Calculations on Pca2_1 Hf₀.₅Zr₀.₅O₂:(Y,Ce) with 6.25% Y and 3.12% Ce on the cation sublattice and 1.56% charge-compensating V_O on the O sublattice (zero external stress, single Zr₁₅Hf₁₄Y₂CeO₆₃ SQS cell, concerted ferroelectric switching via tetragonal geometry) with r2SCAN meta-GGA (remark: not checked against measurements) yield a switching barrier of 47.1 meV per formula unit, an energy of the reversed state relative to the start, with the dopants left in place of 25.5 meV per formula unit and a spontaneous polarization (half the charge switched along c) of 45.1 μC/cm².
Calculations on wurtzite ZnO alloyed with Mg at 33.3% of the cation sites ((0001)-oriented film at -1% epitaxial strain, biaxial, one Zn₃₂Mg₁₆O₄₈ special quasirandom structure, uniform switching through the hexagonal layered (h-BN-type) phase) with r2SCAN meta-GGA (remark: not checked against measurements) yield a switching barrier of 261.8 meV per formula unit and an energy of the reversed state relative to the start, with the dopants left in place of -0.1 meV per formula unit.
With r2SCAN+rVV10, we obtain for Hf₀.₅Zr₀.₅O₂:Si (Pca2₁, Si on 6.25% of cation sites) ((111)-oriented film at 0% epitaxial strain, biaxial, one Hf₁₅Zr₁₅Si₂O₆₄ special quasirandom structure, uniform switching through the Pbcm phase, oxygen ions passing through the cation planes) (remark: not checked against measurements) a switching barrier of 186.0 meV per formula unit, an energy of the reversed state relative to the start, with the dopants left in place of 0.6 meV per formula unit, a spontaneous polarization (half the charge switched along c) of 81.0 μC/cm² and a spontaneous polarization (normal to the film) of 47.3 μC/cm².
With r2SCAN+rVV10, we obtain for polar orthorhombic (Pca21) Hf0.5Zr0.5O2 ((001) film at +3% biaxial strain, one quasi-random Hf16Zr16O64 cell, lowest unconstrained path found for polarization reversal in 32 formula units) (remark: not checked against measurements; the path passes a structure below both polar states; its saddle is one of uniform reversal) a switching barrier of 6.6 meV per formula unit.